Computed values

Q: What does RPBE give for titanium diffusing along a symmetric Σ3 (112)[1-10] tilt boundary in FCC copper (remark: the same calculation in r2SCAN missed its lab check)?
A: The energy barrier for migration along [1-10] of the pair formed by Ti on a Cu site and a Cu vacancy is 0.46 eV, the energy barrier for migration along [11-1] of the pair formed by Ti on a Cu site and a Cu vacancy is 0.83 eV, the titanium interstitial or interstitialcy migration barrier in the [1-10] direction is 0.63 eV and the titanium interstitial or interstitialcy migration barrier in the [11-1] direction is 0.81 eV.